We ran RPBE//rev-vdW-DF2 on CH3CH2OH adsorbed on Ru(0001) precovered with 2.0 CH2CHCHCH2 per nm² (1.02 nm² cell) (remark: the same calculation in rev-vdW-DF2 missed its lab check on clean surfaces; it binds differently on the clean surface) and found that its shift in adsorption energy vs. the clean surface (positive if weaker) is 0.25 eV.